ruthenium monosilicide (RuSi) (Pm-3m), vacancy-mediated vanadium diffusion, occupying the Ru lattice site, associated with a missing Ru atom
functional: optB86b-vdW on r2SCAN geometries
remark: the same calculation in r2SCAN missed its lab check; an upper bound
diffusion activation energy at constant vacancy concentration: 3.21 eV